{"compound": "(0001) twin boundary in WC-type WC", "method": "r²SCAN + Landauer transport", "remark": "this method missed its lab check on pure metals' clean boundaries; may not be converged", "resistance–area product (RA) [fΩ m²]": 10.9, "average probability of electron reflection [%]": 70.9, "G/A (Landauer) [×10¹⁵ S/m²]": 0.06528}
{"compound": "indium gallium zinc oxide", "space_group": "P2/m, No. 10", "system": "zinc divacancy (V_Zn–V_Zn), Ga and Zn ordered in rows, charge -1, spin 1/2, about C1 symmetry, nucleus: In with 6 O at 2.08 to 2.27 Å, 2.27 Å from the atom with the most spin", "method": "HSE", "remark": "the isotropic part lacks core polarization", "Fermi contact hyperfine parameter a of ¹¹⁵In [MHz]": -47.4, "axial hyperfine parameter b for indium-115 (with A∥ = a + 2b) [MHz]": 2.27}
{"compound": "germanium", "system": "divacancy (V_Ge–V_Ge), at the measured lattice, charge -1, spin 1/2, about Cs symmetry, nucleus: Ge with 3 Ge at 2.48 to 2.50 Å, with the most spin, mean of 2 alike", "method": "r²SCAN on HSE06 geometries", "remark": "this charge is never the stable one; may be spin-contaminated", "spin density integrated over the atom's Voronoi cell [electrons]": 0.156}
{"compound": "zinc(II) oxide", "system": "Zn self-interstitial next to N at the O position (Zn_i–N_O), charge +2, spin 1/2, about C1 symmetry, nucleus: Zn with 4 O at 1.92 to 2.26 Å, 1 N at 2.11 Å and 5 Zn at 2.48 to 2.65 Å, part of the defect, 2.11 Å from the atom with the most spin", "method": "HSE", "remark": "the isotropic part lacks core polarization", "smallest-magnitude principal value of the ⁶⁷Zn hyperfine tensor [MHz]": -18.7, "⁶⁷Zn HFC tensor eigenvalue of intermediate magnitude [MHz]": -20.2, "largest-magnitude principal value of the ⁶⁷Zn hyperfine tensor [MHz]": -22.2}
{"compound": "organosilicate glass (SiCOH) with two methyl groups to three Si (modelled as Si27C18O45H54)", "system": "reaction Si-CH3 + HBr → Si-Br + CH4 of one molecule with one Si-CH3 bond, at one 1.84 Å bond picked as typical, with the attacked Si bonded to 3 O and 1 C, and the leaving C to 3 H and 1 Si at angles of 110°, 112° and 112° to the bond, before the molecule comes", "method": "r²SCAN+rVV10", "remark": "the glass is a bond-switching model", "net charge on the attacked Si by Bader partitioning [e]": 3.15, "Bader charge of the leaving carbon [e]": -0.74}
{"compound": "surface-bound Mo(HI)N on (001)-oriented, Mo/N-terminated beta-phase Mo2N", "method": "rev-vdW-DF2", "remark": "this method missed its lab check", "ΔEf [Mo(s), HI(g), NH3(g), H2(g) reference] [eV]": 0.31}
{"compound": "Na adatom defect in free-standing monolayer phosphorene", "method": "r²SCAN+rVV10 with spin–orbit coupling", "remark": "depends on the cell's size; such values missed their lab check", "donor level (+/0) above Ev [eV]": 0.57, "donor level (+/0) below Ec [eV]": 0.46, "(+1/0) charge transition level relative to the vacuum level [eV]": -4.63}
{"compound": "Si(001)-2×1, otherwise covered with H, at +1.5% in-plane strain", "system": "reaction Cl* + H* → HCl(g) (recombinative desorption; both atoms leave one Si atom) with both atoms from the first of two neighbouring top atoms that aren't dimerised (SiH-Cl and SiH-H), surface cell area 2.44 nm²", "method": "ωB97M-V//r²SCAN+rVV10", "remark": "not checked against measurements", "reaction energy with products at infinite separation [eV]": 2.63, "ΔE_rxn (adsorbed products, before desorption) [eV]": 2.41, "product desorption energy [eV]": 0.22}
{"compound": "gaseous WO(NEtMe)2", "system": "name: bis(ethylmethylamido)oxotungsten", "method": "ωB97M-V//ωB97X-D3(BJ)", "remark": "not checked against measurements", "ionization energy (adiabatic) [eV]": 6.33}
{"compound": "Rh80C20 as a non-crystalline solid", "system": "melt-quenched, frozen ions", "method": "PBEsol + Kubo-Greenwood", "remark": "the same calculation in r2SCAN missed its lab check on glasses; some light atoms bonded to each other; not fully relaxed; a learned potential made the glass", "ρ0 [micro-ohm cm]": 84.6}
{"compound": "(benzene)(1,3-cyclohexadiene)ruthenium adsorbed on TiN(111), with a full layer of O in the places of the next N, and H on one O in three", "system": "coverage 1.08 per nm², intact", "method": "rev-vdW-DF2", "remark": "not checked against measurements; an idealized termination", "Ead (negative values indicate attraction to the surface) [eV]": -0.82}
{"compound": "Ti(OtBu)4 adsorbed on bare C54-TiSi2(001)", "system": "molecular adsorbate, areal density 0.64 nm⁻²", "method": "r²SCAN+rVV10", "remark": "partly dissociated, with a bond stretched by over 18%; the thin slab distorts; the surface is metastable, as it has a lower form", "q_ads (Bader, net) [e]": -0.77, "adsorbate-induced work function change [eV]": -0.61}
{"compound": "Rh(cyclo[CCHCHCHCH])(CO)2 adsorbed on Rh(111) precovered with 5.7 CO per nm²", "system": "1.57 nm² surface supercell", "method": "optB88-vdW//rev-vdW-DF2", "remark": "the same calculation in rev-vdW-DF2 missed its lab check on clean surfaces; a ligand is bound by another atom than usual", "adsorption energy relative to that on the clean surface (positive = destabilized) [eV]": 0.09}
{"compound": "the reaction SiH2N(CH3)2* → N(CH3)2* + SiH2* on Si-terminated TiSi(210) (axes b < c < a)", "method": "optB88-vdW//rev-vdW-DF2", "remark": "not checked against measurements", "reaction energy for separately adsorbed reactants and products [eV]": 0.45}
{"compound": "gas-phase reaction Co(EtCp)2 → Co(cyclo[C(CH2)CHCHCHCH])(EtCp) + CH3", "method": "ωB97M-V//PBE0-D3(BJ)", "remark": "not checked against measurements; a ground state's spin is unsure", "ΔH_rxn at 298 K [kJ mol⁻¹]": 290.5}
{"compound": "SiOCH, modeled as methylated amorphous SiO2 with 2.8 Si-CH3 and 1.4 OH per nm²", "system": "reaction BuSH → SBu* + H* (by S-H scission, opening one of the surface's Si-O bonds; BuSH = butanethiol), 1.45 nm² surface unit cell", "method": "ωB97M-V//r²SCAN+rVV10", "remark": "not checked against measurements; one patch of a glass that a learned potential made; the slab may have a lower form", "energy of the adsorbed products relative to the separated reactants [eV]": -0.43}
{"compound": "polar orthorhombic (Pca21) HfO2 with Al on 6.25% of the cation sites and compensating vacancies on 1.56% of the O sites", "system": "epitaxially strained to the (001) plane of the polar phase at 0% biaxial strain, in its own lowest-energy orientation, single Hf30Al2O63 SQS", "method": "HSE06 on r²SCAN+rVV10 geometries", "remark": "not checked against measurements", "calculated Eg (counting any defect levels) [eV]": 5.40}
{"compound": "Zn3La2Ge6", "space_group": "Cmcm, No. 63", "system": "r²SCAN geometry, c < a < b setting", "method": "PBEsol + Boltzmann transport with a constant relaxation time", "remark": "the same calculation in r2SCAN missed its lab check on Hall coefficients for a constant mean free path; so anisotropic that a polycrystal's value can lie far from the mean", "295 K ordinary Hall coeff. (low field, B along a, − for electrons, + for holes) [×10⁻¹⁰ m³/C]": -5.96, "low-field ordinary Hall constant at 295 K for a field applied along the b direction (positive if hole-like) [×10⁻¹⁰ m³/C]": 8.09, "initial slope dρ_H/dB of the ordinary Hall resistivity at 295 K for B ∥ c (negative if electron-like) [×10⁻¹⁰ m³/C]": -17.3, "direction-averaged ordinary low-field Hall coefficient RH at 295 K (negative for electrons) [×10⁻¹⁰ m³/C]": -5.06}
{"compound": "one Nb atom on free-standing graphene with a six-atom hole (one ring) whose 6 rim atoms each carry one H", "method": "RPBE on r²SCAN+rVV10 geometries", "remark": "the same calculation in r2SCAN+rVV10 missed its lab check; the highest hop lies on one face, not in the crossing", "ETS (through-sheet penetration, free atom = 0) [eV]": -0.59, "energy relative to an adatom on the pristine sheet at the transition state for passing through [eV]": 0.14}
{"compound": "bare Ru(0001)", "system": "reaction RuO4 → RuO3* + O* at a full inhibitor layer of butylamine (bound by BuNH2 → C4H10N* + ½ H2; 2.5 per nm²), 1.57 nm² cell, gas at 10 Pa", "method": "transition-state theory on r²SCAN+rVV10", "remark": "not checked against measurements; from a constrained structure, not a true saddle; the product can fall back, so it assumes a further step that takes 1 s; with estimated vibrations", "log10 of net reaction events per site per second at 150 °C, disregarding competing reactions": -0.9, "log10 of net reaction events per site per second at 250 °C, disregarding competing reactions": -0.6, "log10 of net reaction events per site per second at 350 °C, disregarding competing reactions": -0.5}
{"compound": "OsLuB2", "space_group": "Pnma, No. 62", "system": "structure optimized with r2SCAN, axes chosen so that c > a > b", "method": "r²SCAN + Boltzmann transport with a constant relaxation time", "remark": "this method missed its lab check on Hall coefficients for a constant mean free path; a component's sign depends on the scattering that is assumed", "295 K ordinary Hall coeff. (low field, B along a, − for electrons, + for holes) [×10⁻¹⁰ m³/C]": -18.7, "low-field ordinary Hall constant at 295 K for a field applied along the b direction (positive if hole-like) [×10⁻¹⁰ m³/C]": -1.94, "initial slope dρ_H/dB of the ordinary Hall resistivity at 295 K for B ∥ c (negative if electron-like) [×10⁻¹⁰ m³/C]": -3.81, "direction-averaged ordinary low-field Hall coefficient RH at 295 K (negative for electrons) [×10⁻¹⁰ m³/C]": -8.14}
{"compound": "4-atom Mo cluster on bare Si0.5Ge0.5(100), with buckled dimers (p(2×2))", "system": "most stable configuration found, no reaction with the surface", "method": "rev-vdW-DF2", "remark": "the same calculation in r2SCAN+rVV10 missed its lab check; may include a change of the surface itself; an atom lies within the surface; a much lower form may have been missed; rests on an intact structure that is metastable against reacting with the surface; the flat form isn't level", "per-atom dissociation energy of the supported cluster into isolated adatoms [eV]": 0.83, "reaction energy for cluster(N) → cluster(N−1) + isolated adatom, all adsorbed [eV]": 1.00, "excess energy per atom relative to the bulk metal [eV]": 1.45, "mean adsorption energy per atom relative to free atoms (positive = exothermic) [eV]": 5.31, "energy to split into supported clusters of 2 and 2 atoms [eV]": 1.23}
{"compound": "Mo(110) (clean surface)", "system": "reaction MoO2Cl2 → MoO2Cl* + Cl* at a full inhibitor layer of butylamine (bound by BuNH2 → C4H10N* + ½ H2; 5.9 per nm²), 1.54 nm² surface unit cell", "method": "optB88-vdW//r²SCAN+rVV10", "remark": "not checked against measurements; the inhibitors move aside, over an unknown barrier", "energy of the adsorbed products relative to the separated reactants [eV]": -2.30}
{"compound": "TiO2:Zn (rutile, 1 Zn_Ti + 1 V_O in 16 f.u.)", "system": "energetically most favorable arrangement found, stress-free monoclinic cell (Cm), referred to ideal rutile axes with a ≤ b", "method": "GGA-PBEsol", "remark": "the same calculation in r2SCAN+rVV10 missed its lab check; the cell is polar, so this may be a frozen ferroelectric's response; undoped rutile TiO2 comes out much too soft", "soft-mode frequency along the a axis [cm-1]": 51, "frequency of the soft mode polarized along b [cm-1]": 51, "soft-mode wavenumber along c [cm-1]": 51, "soft-mode fraction of the ionic dielectric constant along a": 0.49, "soft-mode fraction of the ionic dielectric constant along b": 0.49, "c-axis soft-mode contribution normalized to the c-axis ionic dielectric constant": 0.21}